DFT results

PbMg(SO₄)₂ (C2/m, monoclinic) by HSE06 -> calculated energy band gap 6.23 eV
SrMg₅Pd₂ (Immm, orthorhombic) by r²SCAN -> electric field gradient Vzz at Sr 5.99 ×10²¹ V/m², strontium electric field gradient (EFG) asymmetry parameter 0.09, size of the Sr NMR quadrupolar coupling CQ 44.1 MHz, position of the highest-frequency peak in the strontium NQR spectrum 7.35 MHz, electric field gradient Vzz at Pd -1.81 ×10²¹ V/m², palladium electric field gradient (EFG) asymmetry parameter 0.27
NaAgCl₂ (R3̄m, rhombohedral) by r²SCAN shifted to the HSE06 gap -> n(0) 1.79, electronic part of the relative permittivity (εel) 3.21, real part of the complex refractive index at 589 nm 1.82, optical anisotropy Δn in the long-wavelength limit 0.008, Δn at 589 nm 0.009, V-number 39
YZnInS₃ (Cmcm, orthorhombic) by r²SCAN+SOC -> valence-band spin-splitting energy 0.00 meV, spin-splitting parameter α of the valence band 0.00 eV Å, conduction-band spin splitting 0.00 meV, conduction-band spin-splitting constant α 0.00 eV Å
MgRh₃Al₂ (P3̄m1, trigonal) by r²SCAN -> Re(ε) at 633 nm -2.5, optical dielectric constant (imaginary part, 633 nm) 18
Cs₆H₂ClF₃ (C2/m, monoclinic) by r²SCAN+rVV10 -> average Bader charge of Cs 0.84 e, average Bader charge of H -0.76 e, average Bader charge of Cl -0.84 e, average Bader charge of F -0.89 e
CaZnAl₃ (I4mm, tetragonal) by r²SCAN -> Re(ε) at 633 nm 6.9, optical dielectric constant (imaginary part, 633 nm) 29
CaPtCuAl₅ (Imm2, orthorhombic) by r²SCAN -> stiffness matrix element C44 52.1 GPa, stiffness matrix element C55 55.2 GPa, stiffness matrix element C66 65.2 GPa